Compound; System; Theory; Remark; Principal ⁶⁹Ga hyperfine value (smallest in size) [MHz]; Principal ⁶⁹Ga hyperfine value (middle in size) [MHz]; Principal ⁶⁹Ga hyperfine value (largest in size) [MHz]
alpha-GaN; substitutional Al impurity at the Ga site paired with a substitutional Ca impurity at the Ga site, charge +1, spin 1, about C1 symmetry, nucleus: Ga with 4 N at 1.93 to 1.96 Å, 1.96 Å from the atom with the most spin; HSE; the isotropic part lacks core polarization; -48.9; -51.1; -52.3
beta-Ga₂O₃; substitutional Al impurity at the Ga site paired with a substitutional Zn impurity at the Ga site, charge +1, spin 1, on the Ga site with 4 O at a mean 1.84 Å and the Ga site with 6 O at a mean 2.00 Å, about C1 symmetry, nucleus: Ga with 4 O at 1.81 to 1.91 Å, 4.82 Å from the atom with the most spin; HSE; the isotropic part lacks core polarization; -30.4; -31.3; -32.0
cubic GaAs; substitutional S impurity at the As site paired with a Ga-site vacancy, charge -1, spin 1/2, about Cs symmetry, nucleus: Ga with 4 As at 2.43 to 2.48 Å, 2.43 Å from the atom with the most spin, mean of 2 alike; HSE; "rough, as it's sensitive to the k-mesh; the isotropic part lacks core polarization"; -30.2; -36.1; -37.9